{"compound": "BaSe2", "space_group": "C2/c, no. 15", "method": "DFT-HSE06", "calculated Eg (direct) [eV]": 1.68}
{"compound": "Ta2O3Br3", "space_group": "Pmmm", "method": "DFT-HSE06", "calculated Eg (direct) [eV]": 1.78, "mass per unit volume [g/cm³]": 5.13, "ΔE vs. competing phases [meV atom⁻¹]": 6}
{"compound": "Sn(PF6)2", "space_group": "Pa-3, no. 205", "method": "HSE06+D3", "calculated Eg (direct) [eV]": 7.30, "mass per unit volume [g/cm³]": 3.43, "ΔE vs. competing phases [meV atom⁻¹]": 26}
{"compound": "Co2Ge3Te3", "space_group": "R-3, no. 148", "method": "DFT-HSE06", "calculated Eg (direct) [eV]": 0.90}